formula, symmetry, functional, result
LiO3Ru, C2/m, r²SCAN, average distance between Li and its 6 nearest neighbours 2.078 Å
BaLiSe3Y, P2_1/m, GGA-PBEsol, average distance between Li and its 6 nearest neighbours 2.630 Å
Cs2F12Ge2LiNa, C2, r²SCAN, average distance between Li and its 6 nearest neighbours 2.049 Å; average distance between Na and its 6 nearest neighbours 2.265 Å